Calculated properties

crystal, space group, system, method, remark, result
"thermal ALD of Ti5Si3 on Si/Ti-terminated Ti5Si3(0001) from Ti(CH3)2Cp2, then SiHCl3, then H2", -, "doses: 10 Pa for 2 s then 100 Pa for 10 s then 100 Pa for 10 s, with 5 s purges", a mean-field microkinetic model on RPBE//rev-vdW-DF2 (worse than guessing on published processes), "this model missed its lab check; the model has no sink for the precursor's carbon, so any that stays limits growth; some by-products' volatility is assumed; saturation is unsure, as dense layers rebuild the surface; no growth of Ti5Si3; that may be false, as this functional puts deposition too far uphill", net growth per cycle (GPC) of Si at 100 °C 0.00 atoms/nm²; net growth per cycle (GPC) of Ti at 100 °C 0.00 atoms/nm²
perovskite PbTiO3:Zr (4 Zr_Ti per 8 f.u.), -, "one SQS cell, zero stress, Cc symmetry", r2SCAN+rVV10, not checked against measurements, ECoN(Ti) 4.8; greatest distance of any Ti atom from its ideal site 0.31 angstrom; ⟨Zr–X⟩ bond length 2.079 angstrom; minimum first-shell bond length R_min of Zr 2.016 angstrom; ECoN(Zr) 5.7; greatest distance of any Zr atom from its ideal site 0.22 angstrom
hexagonal lanthana, "P-3m1, no. 164", "Ge–H defect pair (Ge_La–H_i), q = +1, S = 1/2, approximate Cs symmetry", r2SCAN on HSE06 geometries, this charge is never the stable one, combined contribution of all germanium atoms to the net spin magnetisation 0.34 electrons; combined contribution of all hydrogen atoms to the net spin magnetisation 0.10 electrons; combined contribution of all lanthanum atoms to the net spin magnetisation 0.06 electrons; combined contribution of all oxygen atoms to the net spin magnetisation 0.50 electrons
beta-silicon nitride, "P63/m, no. 176", "Hf–Si defect pair (Hf_Si–Si_N), charge 0, spin 1/2, on the N site with 3 Si at a mean 1.74 Å, about C1 symmetry, nucleus: Si with 3 N at 1.74 to 1.76 Å and 1 Si at 2.35 Å, 2.35 Å from the atom with the most spin", r2SCAN on HSE06 geometries, -, spin-up minus spin-down electron count in the atom's Voronoi cell 0.013 electrons